Calculated properties

## quartz (SiO₂) in #154, Zr–Zr defect pair (Zr_Si–Zr_Si), net magnetization 0 μB (q = 0), 1 μB (q = -1), metastable geometry for q = -1
DD-r2SCAN results
remark: the same atoms are lower as another defect; the pair isn't bound at some charges; such values missed their lab check
vertical photoionization energy for electron emission from charge state -1: 2.98 eV
vertical photoluminescence energy for hole capture at charge -1: 7.60 eV
vertical photoionization energy for hole emission from charge state 0: 10.57 eV

## orthorhombic antipolar Hf₀.₅Zr₀.₅O₂ (space group No. 61, Pbca) containing strontium on 3.12% of its cation sites and charge-balancing oxygen vacancies on 1.56% of its O sites, in-plane lattice fixed to the polar phase's (001) plane at -1% biaxial strain, most stable orientation of this phase, one Zr₁₆Hf₁₅SrO₆₃ special quasirandom structure
r2SCAN+rVV10 results
mean qB(Sr): 1.59 e
mean qB(Hf): 2.72 e
mean qB(Zr): 2.69 e
mean qB(O): -1.36 e